Computed values

According to rVV10, V3S2Se3Te in Cm has a net magnetic moment of 0.27 μB per atom.
At the PBEsol level, Ba2MnTeO6 in Fm-3m (+1.5% biaxial strain parallel to (001), zero out-of-plane strain) (remark: not the ground state; without LO-TO splitting) shows a highest zone-center phonon frequency of 512 cm⁻¹.